Calculated properties

r2SCAN-D4//ωB97X-D3(BJ) predicts that the gas-phase dissociative ionization e⁻ + RuCp(SiH3)(CO)2 → RuCp(SiH3)(CO) + CO⁺ + 2 e⁻ (remark: not checked against measurements) has a thermochemical threshold at 0 K of 16.00 eV.
DD-PBE0 on HSE06 geometries predicts that La at the Hf position (La_Hf) in HfZrO4 [Pc] (polar orthorhombic phase, Hf and Zr in alternate (001) planes, charge +2, spin 3/2, about C1 symmetry, nucleus: Hf with 7 O at 2.01 to 2.20 Å, 2.19 Å from the atom with the most spin) (remark: a lower, rearranged state exists; the defect's images may have set the spin's place; the isotropic part lacks core polarization) has an isotropic hyperfine coupling constant of ¹⁷⁷Hf of -10.1 MHz and a ¹⁷⁷Hf dipolar HFC A_dip (A∥ = A_iso + 2A_dip) of -0.23 MHz.
RPBE//rev-vdW-DF2 predicts that dissociation of adsorbed CH3CC into CH2CC* and H* on Si-terminated NiSi2(111) (remark: not checked against measurements) has a ΔE of reaction with adsorbates at infinite separation of 0.33 eV.
PBEsol on HSE06 geometries predicts that interstitial O (O_i) in c-In2O3 (charge -1, spin 1/2, about C1 symmetry, nucleus: In with 7 O at 2.18 to 2.43 Å, 2.43 Å from the atom with the most spin) (remark: this charge is never the stable one; the isotropic part lacks core polarization) has an A_iso(¹¹⁵In) of -42.2 MHz and an axial component of the ¹¹⁵In hyperfine tensor, (A∥ − a_iso)/2 of -0.80 MHz.
HSE06 ΔSCF predicts that an O atom (bonded to 1 Si at 1.64 Å and 2 Hf at 2.10 to 2.40 Å; 1.3 Å into the amorphous SiO2 from the SiO2/HfO2 interface nearest the channel's upper face) in a stack of HfO2/SiO2 on Si(001) (model 2) (remark: atoms' shifts narrowly missed their lab check; one small model of the interface) has a ΔEB(O 1s) relative to the average inside the amorphous SiO2 on the upper channel face of -0.43 eV.
ωB97M-V/SMD//B3LYP-D4 gives the aqueous cleavage of the Si-H bond of Si(OSiH3)2(SiH3)-H (a cluster model of silicon's native oxide) by HF (3 further explicit waters, etchant at 1 mol/L, associative path) (remark: this method missed its lab check) a reactant complex (RC) electronic energy relative to infinitely separated reactants of -22.5 kJ mol⁻¹, an electronic energy of TS1 (Si–F bond formation and 2 H transfers) relative to the separated reactants of -10.3 kJ mol⁻¹, an electronic energy of the intermediate adduct with respect to the isolated reactants of -14.8 kJ mol⁻¹, an electronic energy of TS2 (Si–H bond cleavage and H transfer) relative to separated reactants of 18.6 kJ mol⁻¹ and a product complex (PC) electronic energy relative to infinitely separated reactants of -115.6 kJ mol⁻¹.
CCSD(T)//PBE0-D3(BJ) predicts that the gas-phase reaction SiMe3(OEt) → SiMe3 + OEt (remark: not checked against measurements) has a bond-breaking enthalpy at 298 K of 496.7 kJ mol⁻¹.
r2SCAN + Boltzmann transport with a constant mean free path predicts that NaCl-type LuS (r2SCAN structure) (remark: this method missed its lab check) has an initial slope dρ_H/dB of the ordinary Hall resistivity at 295 K (negative if electron-like) of -1.90 ×10⁻¹⁰ m³/C.
r2SCAN gives an O atom (bonded to 3 Ga at 1.87 to 1.89 Å) in In-Ga-Zn oxide (amorphous, 1:3:2 metal atomic ratio) (defect-free, quenched sample 2) (remark: such values missed their lab check; a learned potential made the glass) a ¹⁷O quadrupolar coupling constant C_Q of 6.07 MHz and an asymmetry parameter η of the electric field gradient tensor of 0.04.
optB88-vdW on rev-vdW-DF2 geometries predicts that an ordered monolayer of the thiol C7H8S (R-SH → RS* + ½ H2, R = benzyl) on clean Au(111) (4.58 molecules per nm², 2 per cell) (remark: this kind of calculation missed its lab check; without the metal adatoms that real thiolates bind; such changes were mostly too negative; noisy by about 0.05 eV; without the herringbone reconstruction) has a ΔWF upon coating of -1.43 eV.
PBEsol gives a 6-atom Mo cluster on bare tetragonal W2N(001), of the β-Mo2N type (lowest heaped or upright form) (remark: the surface is metastable, as it has a lower form) a min. d(Mo–Mo), intracluster of 2.39 Å, a d_min(N_surf) of 2.04 Å, a total Bader charge of the cluster of 0.55 e, a net Hirshfeld spin moment of the cluster of 0.0 Bohr magnetons and a cluster–support adhesion energy, E_adh (gas-phase cluster fixed in the adsorbed geometry as reference, positive for binding) of 19.56 eV.
PBEsol ΔSCF on r2SCAN+rVV10 geometries predicts that a surface Hf atom (bonded to 7 O; 1.6 Å below the adsorbate-free surface's top heavy atom) beside reacted SiMe3Cl (split into C3H9Si (on O) and Cl (on Hf)) on hydroxylated monoclinic HfO2(-111), with 2.3 terminal OH and 2.3 bridging OH per nm² (coverage 0.76 per nm²) (remark: its lab check passed, but had no case like this; its calibration, in a metal, may not carry over; other products may be lower; less sure for a transition metal in a compound) has a Hf 4f7/2 BE (vs. E_vac of the adsorbate-free surface, one-point calibration to experiment) of 21.17 eV.
r2SCAN+rVV10 gives the reaction [C2H3O2]* + Hf(MeCp)2Me2 → Me* + [C2H3O2]Hf(MeCp)2Me (Hf(MeCp)2Me2 = dimethylbis(methylcyclopentadienyl)hafnium) at a full inhibitor layer of acetic acid (bound by AcOH + NH2* → C2H3O2* + NH3; 4.3 per nm²) on amorphous Si3N4, surface groups: 4.3 NH2/nm² + 4.3 NH/nm² (1.16 nm² cell) (remark: not checked against measurements; an unconfirmed saddle; its edge-sharing tetrahedra may be unusually reactive; one patch of a glass that a learned potential made; the slab has a lower form) a ΔE‡ relative to the separated reactants of 1.54 eV and a ΔE‡ (from the adsorbed state) of 2.47 eV.
ωB97X-D3(BJ) predicts that the gas-phase oxidative addition of HI to Ni(PF3)3 to form NiHI(PF3)3 has a Hirshfeld atomic charge on nickel in reactant 1 of -0.19 e, a R_I–H (reacting bond in reactant 2) of 1.61 Å, a MBO of the reacting I–H bond in reactant 2 of 0.99 and a Hirshfeld atomic charge q(I) in the second reactant of -0.06 e.
HSE06 on r2SCAN geometries gives a Zn atom (bonded to 4 O; 2.47 Å from the defect) at interstitial H (charge +1; as a hydroxyl; nearest metals Zn at 2.5 Å, In at 2.8 Å, In at 2.8 Å, Ga at 3.0 Å and In at 3.1 Å) in amorphous InGaZnO4 cooled from the melt at 270 K/ps (remark: such values missed their lab check; a learned potential made the glass; the sign means little, as η is near 1) a C_Q (e²qQ/h) of ⁶⁷Zn of -21.2 MHz.
r2SCAN predicts that an O atom (neighbours In at 2.18 Å (which has 5 O), In at 2.20 Å (6 O), In at 2.22 Å (5 O), In at 2.40 Å (6 O); 2.4 Å from the defect) at an O vacancy holding one H (charge +1; as H on metal; the missing O was bonded to 4 In; nearest metals In at 2.0 Å, In at 2.4 Å, In at 2.5 Å, In at 2.6 Å and In at 3.2 Å) in amorphous In-Ga oxide (In:Ga = 3:1) (remark: such values missed their lab check; a learned potential made the glass) has a ¹⁷O quadrupolar coupling constant C_Q of -1.58 MHz and an asymmetry parameter η of the electric field gradient tensor of 0.50.
DD-RSH-CAM predicts that vanadium at the Zr position in t-ZrO2 (remark: less sure for a partly filled d or f shell; a charge may not be stable; this method missed its lab check) has a (+/0) CTL above the VBM of 2.80 eV, a (+/0) CTL below the CBM of 3.87 eV, a (0/−) CTL above the VBM of 2.99 eV and a (0/−) CTL below the CBM of 3.67 eV.
r2SCAN predicts that an In atom (bonded to 5 O; 2.07 Å from the defect) at an O vacancy (charge +2; the missing O was bonded to 3 In and 1 Zn; nearest metals In at 2.1 Å, In at 2.2 Å, Zn at 2.3 Å, In at 2.7 Å and Zn at 3.2 Å) in amorphous In-Zn oxide (In:Zn = 2:1) (remark: such values missed their lab check, which had only other elements; a learned potential made the glass; includes a lasting rearrangement of the glass; the sign means little, as η is near 1) has a ¹¹⁵In quadrupolar coupling constant C_Q of -325 MHz and an asymmetry parameter η of the electric field gradient tensor of 0.96.
r2SCAN+rVV10 predicts that a surface O atom (bonded to 3 Ru, and to Hf of the adsorbate; 0.1 Å above the adsorbate-free surface's top heavy atom) beside intact adsorbed HfCp2Cl2 on (2×2)-O_hcp/Ru(0001) at θ_O = 0.25 (coverage 0.99 per nm²) has a minimum O–Ru bond length of 2.04 Å, a maximum bond distance r_max(O–Ru) of 2.13 Å and an interatomic distance of the O-Hf bond (substrate to adsorbate) of 2.13 Å.
LAK on r2SCAN geometries predicts that Ge (Fd-3m) with N on 0.781% of the Ge sites (3.4×10²⁰ cm⁻³) (periodic array of neutral dopants, at the undoped r2SCAN lattice, no spin-orbit coupling, conduction band edge taken at L) (remark: not checked against measurements) has a doping-induced valence band edge shift (aligned at the host cores) of -0.031 eV, an unfolded weight at the valence band edge Ev of 96 %, a fraction of the valence band edge state on nitrogen of 0.8 %, a ΔEC on doping (host-core aligned) of -0.007 eV, a Bloch character retained by the conduction band edge of 88 % and a nitrogen character of the conduction band edge of 0.7 %.
rev-vdW-DF2//r2SCAN+rVV10 gives the etch step (*NH)2(*O)SiF + H2O(g) → (*NH)(*O)SiF(OH) + *NH2 (H2O breaking the Si-N back bond) on NH2/OH/NH-terminated a-Si2N2O (1.7, 3.4 and 3.4 groups/nm², respectively) (at the Si that starts bonded to F at 1.59, O at 1.64, N at 1.69 and N at 1.71 Å, whose 1.71 Å bond breaks, 1.18 nm² cell) (remark: not checked against measurements; its edge-sharing tetrahedra may be unusually reactive; one patch of a glass that a learned potential made; one site of one small amorphous model; the surface is metastable, as it has a lower form) a ΔE (separated reactants → product) of -0.90 eV.
PBEsol on HSE06 geometries gives interstitial Si (Si_i) in zinc-blende SiGe [F-43m] (an ordered alloy, charge -1, spin 1/2, about C1 symmetry, nucleus: Si with 1 Si at 2.35 Å and 3 Ge at 2.41 Å, 4.34 Å from the atom with the most spin) (remark: the state is in doubt; probably depends on the cell's size; the isotropic part lacks core polarization) a ²⁹Si Fermi contact term of -93.3 MHz and an anisotropic HF interaction constant b for ²⁹Si (defined by A∥ = a + 2b) of -1.95 MHz.
r2SCAN on r2SCAN+rVV10 geometries predicts that an O atom (in C5H8O2; bonded to H and C) of reacted acetylacetone (enol) (turned into C6H11O2 (with CH3 from the slab, on Si)) on amorphous SiO2 with a surface Si-CH3 density of 4.1 nm⁻² (coverage 0.69 per nm²) (remark: one small patch, and a learned potential made the glass; other products may be lower) has a Bader effective charge of oxygen in the ground state of -1.18 e, a QTAIM charge of O in the presence of the core hole, including the hole's charge of -0.69 e and a Bader electrons gained by the adsorbate upon core-hole creation (overestimates the charge transfer) of 0.16.
r2SCAN+rVV10 on rescaled r2SCAN geometries gives the O interstitial (O_i) in Hf [P6_3/mmc] (under 1 bar each of H2O and H2, if no compound forms) (remark: the same calculation in r2SCAN missed its lab check on heats of solution; beyond the dilute limit, so only a formal value) a base-10 logarithm of the solid solubility of oxygen at 100 °C in atoms per matrix atom of 49.9, a base-10 logarithm of the solid solubility of oxygen at 400 °C in atoms per matrix atom of 26.8 and a base-10 logarithm of the solid solubility of oxygen at 800 °C in atoms per matrix atom of 16.2.
scalar-relativistic r2SCAN gives a pair of neutral P and Kr atoms in vacuum (lowest electronic state found, spin-unrestricted) a net number of unpaired electrons at 0.2 Å of 1, a net number of unpaired electrons at 0.25 Å of 3, a net number of unpaired electrons at 0.3 Å of 3, a net number of unpaired electrons at 0.35 Å of 3, a net number of unpaired electrons at 0.4 Å of 3 and a net number of unpaired electrons at 0.45 Å of 3.
HSE06-D3//r2SCAN+rVV10 gives PCl3 adsorbed on hydroxylated α-Al2O3(0001), with 15.3 bridging OH per nm² (coverage 0.73 per nm², intact) (remark: not checked against measurements; at best metastable, as a reacted form is lower in r2SCAN+rVV10) an adsorption energy E_ads (negative = exothermic) of -0.69 eV.
rev-vdW-DF2 gives the reaction NH* + O* → OH* + N* on Al/Rh-terminated RhAl(110) (remark: this method missed its lab check) a ΔE‡ from the separately adsorbed reactants of 2.03 eV.
ωB97M-V//ωB97X-D3(BJ) predicts that the gas-phase dissociation TaFCl2 → TaCl2 + F (remark: not checked against measurements; a ground state's spin is unsure; spin-contaminated) has a 0 K bond dissociation energy of 6.56 eV.
r2SCAN+rVV10//rev-vdW-DF2 gives the elementary step AlH(CH3)I* → AlHI* + CH3* on Al3Sc(111) with mixed Al/Sc termination (remark: this method puts whole depositions too far uphill) a ΔE of reaction with adsorbates at infinite separation of 0.19 eV.
PBE0-D3(BJ)/SMD//B3LYP-D4 predicts that the formation of CH4 and SiF(OH)(OSiH3)2 from Si(OH)(CH3)(OSiH3)2 and HF in aqueous solution (undissociated molecules at 1 mol/L in pure water, no explicit solvent) (remark: checked against only a few measurements; the continuum hydrates HF too weakly) has a ΔG of reaction (25 °C) of -120.1 kJ mol⁻¹.
LC-ωPBE-D3(BJ)/SMD//B3LYP-D4 gives the aqueous reaction H2O2 + H14Si9 (SMILES [SiH2]1[SiH]2[SiH2][SiH]3[SiH2][SiH]1[SiH2][SiH]3[SiH2]2) → H2O + H14OSi9 (SMILES O[Si]12[SiH2][SiH]3[SiH2][SiH]([SiH2][SiH]1[SiH2]3)[SiH2]2) (undissociated molecules at 1 mol/L in pure water, no explicit solvent) (remark: checked against only a few measurements) a ΔG of reaction (25 °C) of -395.1 kJ mol⁻¹.
r2SCAN predicts that a substitutional Ru dopant (Ru_C) in diamond (C) (in its lowest form at each charge) has a relaxation volume for q = +1, EF at the VBM of 12.6 Å^3, a defect relaxation volume in charge state +1 at EF = E_CBM of 13.4 Å^3, a minimum dE_f/dε over defect orientations for biaxial tensile strain in the (001) plane, q = +1, EF at the VBM of -663 meV/%, an upper bound over defect orientations of the formation energy change per unit tensile biaxial strain in the (001) plane, charge +1, Fermi level at VBM of -574 meV/%, a strain derivative of the defect formation energy for uniaxial stress along [110] (tensile strain positive), charge state +1, EF at the VBM, minimum over defect orientations of -327 meV/% and a maximum strain derivative of the defect formation energy over orientations, uniaxial tension along [110], charge state +1, Fermi level at the VBM of -283 meV/%.